ωB97M-V/SMD//B3LYP-D4 gives the aqueous oxidation of the Si-H bond of Si(SiH3)(OH)2-H (a cluster model of silicon) by peracetic acid with HF (3 further explicit waters, etchant at 1 mol/L, its parts already together, multistep oxidation) (remark: this method missed its lab check) an E_elec(RC) rel. to isolated reactants of -47.0 kJ mol⁻¹, an electronic energy of TS1 (Si–O bond formation and 3 H transfers) relative to the separated reactants of 1.1 kJ mol⁻¹, an Eel(adduct intermediate) − Eel(separated reactants) of -12.5 kJ mol⁻¹, an electronic energy of the second transition state relative to the separated reactants (H-O forms, Si-H breaks, O-O breaks and 4 H transfers) of 40.9 kJ/mol and an electronic energy change from the isolated reactants to the product complex of -529.4 kJ mol⁻¹. r2SCAN+rVV10 gives the etch step *TaOF + *F → TaOF2(g) (the Ta is an adatom, and takes F from the terrace) on Ta(110) whose terrace holds 0.8 F atoms per nm² (1.23 nm² slab cell) a Ta-F separation at the saddle point (bond formed in the reaction) of 2.37 Å, a length of the shortest of 3 scissile Ta-F bonds in the transition-state geometry of 2.21 Å, a length of the longest of 3 scissile Ta-F bonds in the transition-state geometry of 4.63 Å and a minimum possible magnitude of the TS imaginary frequency of 98 cm⁻¹. DFT (PBEsol) predicts that monoclinic P21/c HfO2 co-doped with Al (12.5%) and W (6.25%) on the cation sublattice (no applied stress, one SQS realization with cell contents Hf26Al4W2O64) (remark: not checked against measurements) has an average high-frequency dielectric constant ε∞ of 4.96. r2SCAN+rVV10 gives CoCp(CO)2 adsorbed on fluorinated anatase TiO2(101), with 5.2 terminal F and 5.2 bridging F per nm² (coverage 0.86 per nm², intact) (remark: the gap nearly closes, so it's sensitive to the cell and method) a sum of the net atomic Bader charges over the adsorbate of 0.95 e, a ΔE_vac on adsorption of -2.73 eV and a magnitude of the net Hirshfeld spin moment on the adsorbate of 0.95 μ_B. harmonic transition-state theory on r2SCAN+rVV10//rev-vdW-DF2 gives the reaction Al(CH3)3F* → Al(CH3)2F* + CH3* on Mo(321) (remark: the same calculation in rev-vdW-DF2 missed its lab check on barriers; a bond is so stretched that an adsorbate may be little more than its pieces) a log10 of the forward rate constant in s⁻¹ at 200 °C of 12.7, a log10 of the forward rate constant in s⁻¹ at 300 °C of 12.7 and a log10 of the forward rate constant in s⁻¹ at 400 °C of 12.8. binary-encounter-Bethe (BEB) theory on G0W0 levels//ωB97X-D3(BJ) predicts that gaseous Ga(CH2Ph)Cl2 (name: (benzyl)dichlorogallium) (remark: not checked against measurements) has a Maxwellian-averaged ionization rate coefficient at an electron temperature of 2 eV of 7.1e-16 m³/s, a Maxwellian-averaged ionization rate coefficient at an electron temperature of 3 eV of 5.6e-15 m³/s, a Maxwellian-averaged ionization rate coefficient at an electron temperature of 5 eV of 3.6e-14 m³/s and a Maxwellian-averaged ionization rate coefficient at an electron temperature of 10 eV of 1.8e-13 m³/s. PBEsol + Landauer transport predicts that the CsCl-type RuAl Σ3 (111)[1-10] symmetric tilt boundary with Ag replacing Ru (solute coverage 3.24 atoms/nm²) (remark: the same calculation in r2SCAN missed its lab check on pure metals' clean boundaries; the solute hardly binds there; the solute's site lies off the boundary plane; may not be converged) has an additional specific resistance due to the solute of 0.12 fΩ m², an area-specific resistance of 1.61 fΩ m², a mean electron reflectivity of 69.1 % and an areal Landauer conductance of 0.4281 ×10¹⁵ S/m². r2SCAN meta-GGA gives an O atom (bonded to 3 In and 1 Zn; 2.62 Å from the defect) at interstitial H (charge -1; as H on metal; nearest metals Zn at 1.9 Å, In at 1.9 Å, In at 2.1 Å, In at 3.1 Å and In at 3.2 Å) in amorphous In-Ga-Zn oxide (In:Ga:Zn = 3:1:1) (remark: such values missed their lab check; a learned potential made the glass; usually not the lowest form at this charge; includes a lasting rearrangement of the glass) a NQCC C_Q for ¹⁷O of 3.13 MHz and an electric field gradient asymmetry parameter of 0.29. PBE0-D3(BJ)/SMD//B3LYP-D4 with 12 explicit outer waters gives the aqueous equilibrium [Ce(H2O)9]⁴⁺ + SO4²⁻ ⇌ [Ce(SO4)(H2O)7]²⁺ + 2 H2O (ligand, in any protonation state: sulfate) (remark: the same calculation in ωB97M-V/SMD missed its lab check; the method's mean absolute error on like measurements is 3.3 log units) a common logarithm of the equilibrium binding constant at 25 °C of 9.9. rev-vdW-DF2//r2SCAN+rVV10 gives the reaction AlMe2* → AlMe* + Me* (further dissociation; following AlMe3 → AlMe2* + Me*; the grafted Al is bonded to three N and one Si of the surface) on bare β-Si3N4(0001) (A_cell = 1.50 nm²) (remark: not checked against measurements; a ligand had already left the adsorbed group, unlike in the equation; the starting fragment isn't quite the equation's) a ΔE of 0.22 eV and a reaction energy (to the product, at the best site found) of -1.20 eV. r2SCAN+rVV10 gives perovskite NaTaO3 ((110) film at +2% biaxial strain, space group Pna21) (remark: not checked against measurements) a fraction of O character at the top of the valence band of 0.99, a proportion of the conduction band edge derived from tantalum states of 0.95 and a proportion of the conduction band edge derived from oxygen states of 0.05. r2SCAN+rVV10 gives the reaction NH2(g) + H* → NH3(g) (abstraction by a radical) at a surface N adatom on N-adatom 2×2 surface of InN(0001), covered with H (in-plane supercell area 1.30 nm²) a QTAIM (Bader) charge of the reacting H atom at the transition state of 0.50 e. LAK on r2SCAN geometries predicts that a Ga atom (bonded to 4 O; 3.42 Å from the defect) at interstitial H (charge -1; as a hydroxyl; nearest metals Zn at 2.4 Å, Zn at 2.4 Å, Zn at 2.6 Å, Zn at 2.7 Å and Zn at 3.2 Å) in amorphous Ga-Zn oxide (Ga:Zn = 1:1) (remark: such values missed their lab check; a learned potential made the glass; metals trap two of the electrons; includes a lasting rearrangement of the glass) has a C_Q(⁷¹Ga) of 16.0 MHz. binary-encounter-Bethe (BEB) theory on Hartree-Fock orbitals with an ωB97M-V threshold predicts that gaseous Hf(SiH3)(NMe2)3 (name: tris(dimethylamido)(silyl)hafnium) (remark: not checked against measurements) has a total electron-impact ionization cross section at the peak of 31.5 Å² and an electron energy at which the ionization cross section peaks of 72 eV. PBE0-D3(BJ) on r2SCAN+rVV10 geometries predicts that the reaction W-O + HCl → W-Cl + H-O of one molecule with one W-O bond in amorphous WO3 (at one 1.76 Å bond picked for a low product, with the attacked W bonded to 5 O, and the leaving O to 2 W at an angle of 126° to the bond) (remark: a learned potential made the glass; its cells are open ones, with large voids) has a calculated Eg(Γ) before the molecule arrives of 4.34 eV. r2SCAN+rVV10 predicts that a free-standing (111) film of 6 cation layers cut from polar orthorhombic (Pca21) ZrO2 (polar axis c, with 1 × (OH⁻ added on the positive face and H⁺ added on the negative face), doped with 1 Sr for Zr and 1 O vacancy per 46 Å² cell, dopants in the outermost cation layer at the polarization's positive face) (remark: this method missed its lab check; includes a lasting rearrangement of the host; the doped film is only metastable with the dopants in the middle) has a segregation energy from the film center, negative if favorable of -2.880 eV per Sr.